Ge dangling bond with two Ge and one O back bonds near the Ge(001)/GeO2 interface, 0.9 Å into the Ge from interface 1, total charge 0, reaction: among the atoms of Ge-H + HCl, a step that breaks Ge-H and O-H and forms Ge-Cl and H-H / r²SCAN (remark: one path at one site in one model; a more direct path may be much lower; not checked against measurements) / forward barrier height 1.13 eV
cubic MgZn7Se8 (space group F-43m), nickel substitutional on zinc, ordered alloy, 24g site, 4 Se neighbours at a mean 2.46 Å / r²SCAN / number of unpaired electrons (q = +1) 3 / number of unpaired electrons (q = 0) 2 / number of unpaired electrons (q = -1) 1 / Ni local moment for q = +1 (PAW sphere) 1.49 μB / Ni local moment for q = 0 (PAW sphere) 1.44 μB / Ni local moment for q = -1 (PAW sphere) 0.90 μB